Pd₅B (P2₁/c, #14) by r2SCAN -> net moment 0.00 μB per atom
Cu5MgO8 (P21/c) by r2SCAN -> net moment 0.00 μB per atom